Simulation summary

Compound & Case & Theory & Remark & Result \\
\hline
bare W(110) & reaction [C6H13S]* + HfCl4 → Cl* + [C6H13S]HfCl3 at a full inhibitor layer of hexanethiol (bound by HexSH → C6H13S* + ½ H2; 6.1 per nm²), 1.48 nm² cell, gas at 10 Pa & transition-state theory on r2SCAN+rVV10 & not checked against measurements; a higher saddle may lie on the way; an unconfirmed saddle; with estimated vibrations & activation energy for reaction out of the adsorbed state from the Arrhenius equation at 250 °C 2.23 eV; log10 of the prefactor of the reaction from the adsorbed state in s⁻¹ at 250 °C 11.8; log10 of the first-order rate constant for reaction of the adsorbed species, in s⁻¹, at 250 °C -9.7; base-10 logarithm of the reactive sticking coefficient, 250 °C -24.6 \\
P21/c HfO$_2$ co-doped with 6.25% Y and 3.12% Si on the cation sublattice, charge-compensated by vacancies on 1.56% of O sites & stress-free, one quasi-random Hf29Y2SiO63 cell & DFT-HSE06 & not checked against measurements & average high-frequency dielectric constant ε$_∞$ 4.15 \\
In-Zn-O in the amorphous phase (In:Zn at. ratio 1:3) & O atom (bonded to 2 In and 2 Zn; 2.71 Å from the defect) at an O vacancy holding one H (charge -1; as H on metal; the missing O was bonded to 1 In and 3 Zn; nearest metals Zn at 1.5 Å, Zn at 2.0 Å, Zn at 2.1 Å, In at 2.1 Å and In at 3.5 Å) & DFT-r2SCAN & such values missed their lab check; a learned potential made the glass; it may ionize in a larger cell; metals trap two of the electrons, and in HSE06 such forms are almost never as stable as charge +1 & C_Q (e²qQ/h) of ¹⁷O -1.53 MHz; electric-field-gradient (EFG) asymmetry η 0.19 \\
low-density amorphous structure of InGaZnO$_4$ at 5.53 grams per cubic centimetre & In atom (bonded to 6 O at 2.08 to 2.45 Å), defect-free, quenched sample 2 & HSE06 on r2SCAN geometries & such values missed their lab check, which had only other elements; a learned potential made the glass & ¹¹⁵In quadrupole coupling C_Q (eQV_zz/h) 261 MHz \\